Computed values

- the aqueous cleavage of the Si-O bond of Si(OH)3-OH by water (helped by H3PO4), 3 further explicit waters, etchant at 1 mol/L, an alternative to the lowest path found, associative path: r2SCAN-D4/SMD//B3LYP-D4 (remark: this method missed its lab check) largest free energy barrier at 25 °C measured from the reactants or any preceding minimum 68.1 kJ/mol
- H3PO4 attack on a GeH2(SiH3)-OH cluster representing SiGe with Ge–O bond rupture in aqueous medium, associative attack at 1 molar etchant, with 3 more water molecules included explicitly: r2SCAN-D4/SMD//B3LYP-D4 (remark: this method missed its lab check) largest free energy barrier at 25 °C measured from the reactants or any preceding minimum 42.0 kJ/mol, log10 of the Eyring rate constant per bond (s⁻¹) at 25 °C and 1 M etchant 5.4
- aqueous oxidation of the Si-C bond of Si(OH)3-CH3 (a cluster model of a low-k organosilicate) by HO2⁻, 1 M etchant, +3 explicit H2O, multi-step oxidation: r2SCAN-D4/SMD//B3LYP-D4 (remark: this method missed its lab check) largest free energy barrier at 25 °C measured from the reactants or any preceding minimum 74.9 kJ/mol, log10 of the Eyring rate constant per bond (s⁻¹) at 25 °C and 1 M etchant -0.3
- the aqueous cleavage of the Si-O bond of Si(OSiH3)2F-OSiH3 (a cluster model of SiO2) by water (helped by H2SO4), 3 further explicit waters, etchant at 1 mol/L, its parts already together, an alternative to the lowest path found, associative path: LC-ωPBE-D3(BJ)/SMD//B3LYP-D4 (remark: this method missed its lab check) largest free energy barrier at 25 °C measured from the reactants or any preceding minimum 71.9 kJ/mol
- Si–C bond cleavage in the SiC or SiCO cluster model Si(OH)3-CH2SiH3 by OH⁻ in aqueous solution, associative attack at 1 molar etchant, with 4 more water molecules included explicitly: LC-ωPBE-D3(BJ)/SMD//B3LYP-D4 (remark: this method missed its lab check; B3LYP-D4 and ωB97M-V disagree, so the saddle may be misplaced) largest free energy barrier at 25 °C measured from the reactants or any preceding minimum 118.3 kJ/mol, log10 of the Eyring rate constant per bond (s⁻¹) at 25 °C and 1 M etchant -7.9
- aqueous oxidation of the Si-Si bond of Si(AsH2)(SiH3)(OH)-SiH3 (a cluster model of silicon with arsenic) by H2O2, 1 M etchant, +3 explicit H2O, multi-step oxidation: r2SCAN-D4/SMD//B3LYP-D4 (remark: this method missed its lab check) largest free energy barrier at 25 °C measured from the reactants or any preceding minimum 65.2 kJ/mol, log10 of the Eyring rate constant per bond (s⁻¹) at 25 °C and 1 M etchant 1.4
- the aqueous cleavage of the Si-Si bond of SiH2(SiH3)-SiH3 (a cluster model of silicon) by water, 3 further explicit waters, in pure water, an alternative to the lowest path found, direct path with no adduct: r2SCAN-D4/SMD//B3LYP-D4 (remark: this method missed its lab check) largest free energy barrier at 25 °C measured from the reactants or any preceding minimum 134.7 kJ/mol
- Si etch reaction in which HF(aq) and H3O⁺(aq) cleave the Si-Si bond of the model cluster Si(SiH3)(OH)2-SiH3, 3 additional explicit water molecules, 1 M preassociated etchant, associative pathway: ωB97M-V/C-PCM//B3LYP-D4 (remark: this method missed its lab check) largest free energy barrier at 25 °C measured from the reactants or any preceding minimum 113.0 kJ/mol, log10(k_Eyring/s⁻¹) per bond at 25 °C with 1 mol/L pre-associated etchant -7.0
- aqueous Y(OH)F(H2O)-OY(OH)2(H2O) + HF2⁻ reaction (Y–O cleavage, Y2O3 cluster model), 3 additional explicit waters, etchant concentration 1 mol/L, via initial coordination of the entering group to the metal: ωB97M-V/C-PCM//B3LYP-D4 (remark: this method missed its lab check; rough, as its top isn't a saddle; the metal has fewer neighbors than in many solids, so may react far more easily than its film; the metal may hold too few waters; ωB97M-V's barriers on metals are below measured ones; forms with a further bridge, which can be much lower, were left out) largest free energy barrier at 25 °C measured from the reactants or any preceding minimum 70.0 kJ/mol, log10 of the Eyring rate constant per bond (s⁻¹) at 25 °C and 1 M etchant 0.5
- attack by the O atom of aqueous NH2OH on SiO2 (modeled by the Si(OH)2F-OSiH3 cluster) with rupture of the Si–O bond, associative attack at 1 molar etchant, with 3 more water molecules included explicitly: ωB97M-V/SMD//B3LYP-D4 (remark: this method missed its lab check) largest free energy barrier at 25 °C measured from the reactants or any preceding minimum 72.9 kJ/mol, log10 of the Eyring rate constant per bond (s⁻¹) at 25 °C and 1 M etchant 0.0, Eyring log(k2/M⁻¹ s⁻¹) per bond at 25 °C and infinite dilution 0.0
- aqueous-phase Si–C bond cleavage by H2O in a Si(OSiH3)2(OH)-CH3 cluster model of low-k organosilicate glass, alt. to lowest path found, direct mechanism with no adduct intermediate, pure H₂O, 3 additional explicit H₂O: ωB97M-V/C-PCM//B3LYP-D4 (remark: this method missed its lab check) largest free energy barrier at 25 °C measured from the reactants or any preceding minimum 216.0 kJ/mol
- attack of aqueous HF on GeH(SiH3)(OH)–H (molecular model of SiGe) with Ge–H bond rupture, 3 additional explicit waters, etchant concentration 1 mol/L, direct mechanism with no adduct formation, alternative to the lowest-energy path located: DLPNO-CCSD(T)/CBS//B3LYP-D4 plus ωB97M-V/SMD solvation (remark: this method missed its lab check; ωB97M-V's barriers for Ge and SiGe are far above those from measured etch rates) largest free energy barrier at 25 °C measured from the reactants or any preceding minimum 147.7 kJ/mol